{"compound": "MoO2I2* → MoO2I* + I* on Mo(321) precovered with 12.6 NH/nm²", "system": "A = 1.11 nm²", "method": "harmonic transition-state theory on RPBE//rev-vdW-DF2", "remark": "it may split as it lands; may be too fast, as any rise to the separated fragments isn't counted", "log10 of the forward rate constant in s⁻¹ (200 °C)": 8.5, "log10 of the forward rate constant in s⁻¹ (300 °C)": 9.2, "log10 of the forward rate constant in s⁻¹ (400 °C)": 9.8}
{"compound": "the reaction Rh(cyclo[C(CHCH3)CHCHCHCH])* → Rh* + cyclo[C(CHCH3)CHCHCHCH]* on Rh(211)", "method": "harmonic transition-state theory on r2SCAN+rVV10//rev-vdW-DF2", "remark": "the same calculation in rev-vdW-DF2 missed its lab check on barriers; an adsorbate's ring lies on the surface, and has nearly left its metal; close to its periodic image, so may depend on the cell's size; the slab's lower magnetic state isn't used", "log10 of the forward rate constant in s⁻¹ (200 °C)": 8.1, "log10 of the forward rate constant in s⁻¹ (300 °C)": 8.9, "log10 of the forward rate constant in s⁻¹ (400 °C)": 9.5}
{"compound": "the reaction Hf(MeCp)N* + H* → HfN* + MeCpH* on Hf/N-terminated HfN(100)", "system": "MeCpH: 1-methylcyclopentadiene", "method": "harmonic transition-state theory on optB88-vdW//rev-vdW-DF2", "remark": "the same calculation in rev-vdW-DF2 missed its lab check on barriers; close to its periodic image, so may depend on the cell's size; the path's real top is probably higher; only an estimate, as no saddle converged", "log10 of the forward rate constant in s⁻¹ (200 °C, per site at unit coverages)": -7.6, "log10 of the forward rate constant in s⁻¹ (300 °C, per site at unit coverages)": -4.1, "log10 of the forward rate constant in s⁻¹ (400 °C, per site at unit coverages)": -1.6, "log10 of the backward rate constant in s⁻¹ (300 °C, per site at unit coverages)": 7.9}
{"compound": "H loss from cyclo[C(CHO)CHCHCHCH]* to the surface, giving cyclo[C(CO)CHCHCHCH]* + H*, on Ir(100)", "method": "harmonic transition-state theory on rev-vdW-DF2", "remark": "this method missed its lab check on barriers", "log10 of the forward rate constant in s⁻¹ (200 °C)": 7.3, "log10 of the forward rate constant in s⁻¹ (300 °C)": 8.3, "log10 of the forward rate constant in s⁻¹ (400 °C)": 9.0, "log10 of the backward rate constant in s⁻¹ (300 °C, per site at unit coverages)": 5.1}